| formula | symmetry | functional | result |
|---|---|---|---|
| CrMnAl | P3m1, #156 | r²SCAN with spin–orbit coupling | orbital magnetic moment of chromium with spins along c -0.011 Bohr magnetons; orbital magnetic moment of manganese with spins along c 0.013 Bohr magnetons; chromium orbital moment m$_{orb}$ for S ∥ a -0.013 Bohr magnetons; manganese orbital moment m$_{orb}$ for S ∥ a 0.010 Bohr magnetons |
| CaCoNi | Imma | r²SCAN with spin–orbit coupling | orbital moment μ$_L$ of Ni for b-axis magnetisation 0.041 Bohr magnetons; orbital moment μ$_L$ of Co for b-axis magnetisation 0.092 Bohr magnetons |
| Fe$_2$NiPdN | P4/mmm, #123 | r²SCAN with spin–orbit coupling | palladium orbital moment m$_{orb}$ for S ∥ a 0.050 Bohr magnetons |
| HfMnGe | I4/mmm, #139 | r²SCAN with spin–orbit coupling | orbital magnetic moment of manganese with spins along c -0.005 Bohr magnetons |
| V$_{12}$CrAl$_3$ | Pmmm, #47 | r²SCAN with spin–orbit coupling | orbital moment μ$_L$ of Cr for b-axis magnetisation -0.015 Bohr magnetons; orbital magnetic moment of chromium with spins along c -0.015 Bohr magnetons |
| NbFePd₆ | P4/mmm | r²SCAN with spin–orbit coupling | orbital moment μ$_L$ of Fe for b-axis magnetisation 0.070 Bohr magnetons; orbital magnetic moment of iron with spins along c 0.059 Bohr magnetons |
| KCrV$_2$O$_7$ | P2/c, #13 | r²SCAN with spin–orbit coupling | orbital magnetic moment of chromium with spins along c -0.024 Bohr magnetons; orbital magnetic moment of vanadium with spins along c -0.001 Bohr magnetons; orbital moment per Cr atom for M ∥ [1 0 0.24] -0.024 Bohr magnetons; orbital moment per V atom for M ∥ [1 0 0.24] -0.002 Bohr magnetons |
| CaFeF$_5$ | P2$_1$/c, #14 | r²SCAN with spin–orbit coupling | orbital moment per Fe atom for M ∥ [1 0 0.17] 0.011 Bohr magnetons; orbital moment μ$_L$ of Fe for b-axis magnetisation 0.011 Bohr magnetons |